Computed values

ordered In0.5Ga0.5Se (Pmm2, no. 25)
functional: r2SCAN+D3(BJ)
E_f: -0.7 eV per atom

N5Nb2Ti2Zr (I4mm, no. 107)
functional: optB88-vdW
remark: doubtful: it includes the strain energy of another functional's geometry
E_f: -1.7 eV per atom

C3Si2 (Cm, no. 8)
functional: vdW-DF3-opt1
remark: doubtful: it includes the strain energy of another functional's geometry
E_f: 0.2 eV per atom

Au3LaPt (Imm2, no. 44)
functional: r2SCAN meta-GGA
E_f: -0.6 eV per atom

CN3SiTi5 (Imm2, no. 44)
functional: DFT-LDA
remark: doubtful: it includes the strain energy of another functional's geometry
E_f: -1.4 eV per atom

C4Mo2TaW (P3m1, no. 156)
functional: vdW-DF-cx
remark: doubtful: it includes the strain energy of another functional's geometry
E_f: -0.3 eV per atom

AgNi3PdSn (R3m, no. 160)
functional: r2SCAN meta-GGA
E_f: 0.1 eV per atom

SrMgSe2 (R-3m)
functional: PET-MAD-S 1.6 (machine-learned potential)
E_f: -1.9 eV per atom

Pb6STe5 (P-3m1, no. 164)
functional: PET-OMat-S (machine-learned potential)
E_f: -0.4 eV per atom

PtSSe (P2/m, no. 10)
functional: TM
remark: doubtful: it includes the strain energy of another functional's geometry
E_f: -0.4 eV per atom

ordered Zn4Al0.5Ga0.5 (C2/m, no. 12)
functional: GGA-PBEsol
E_f: 0.0 eV per atom

BaTiO3 (C2221)
functional: GGA-PBEsol
E_f: -3.2 eV per atom
measured: BaTiO3 (P4mm): formation enthalpy -1659.8 kJ/mol, or -3.4405 eV/atom (298 K)

CoITe (P2_1/m, no. 11), 2D sheet, 1 monolayer
functional: r2SCAN+rVV10
E_f: -0.2 eV per atom

As3Ga5PSb (Imm2, no. 44)
functional: HSE06 hybrid DFT
remark: doubtful: it includes the strain energy of another functional's geometry
E_f: -0.4 eV per atom

CTiV (I4_1md, no. 109)
functional: vdW-DF-cx
remark: doubtful: it includes the strain energy of another functional's geometry
E_f: -0.6 eV per atom

AsIr2S2Sb (P2_1, no. 4)
functional: PET-OMat-S (machine-learned potential)
E_f: -0.5 eV per atom